Computed values

| Compound | Functional | Remark | ETS − EIS, with the adsorbed reactant as initial state [eV] |
|---|---|---|---|
| cyclopentadienyl formation via cyclo[CH(SiH)CHCHCHCH]* → C5H5* + SiH* on MnP-type RhSi(011) with Si termination (lattice constants b < a < c) | RPBE//rev-vdW-DF2 | - | 0.58 |
| the reaction MoH(Cp)* → Mo(Cp)* + H* on Mo/N-terminated β-Mo2N(001) | r²SCAN+rVV10//rev-vdW-DF2 | the same calculation in rev-vdW-DF2 missed its lab check | 0.65 |